Simulation summary

monoclinic CuNb4Te2Se6 in C2/m was studied in r2SCAN+rVV10, where its theoretical band gap energy Eg of the free-standing monolayer equals 0.00 eV.